Simulation summary

| Compound | Case | Method | Remark | Isotropic ⁶¹Ni hyperfine coupling a [MHz] |
|---|---|---|---|---|
| sinoite (N$_2$OSi$_2$) | nickel-for-silicon substitution (Ni$_{Si}$), charge -1, spin 3/2, about C1 symmetry, nucleus: Ni with 1 O at 1.78 Å and 3 N at 1.87 to 1.88 Å, part of the defect and with the most spin | PBEsol on HSE06 geometries | transition-metal guests' couplings missed their lab check; much of the isotropic part may be the PAW potential's error; the orbital term is left out, and may be large | 40.7 |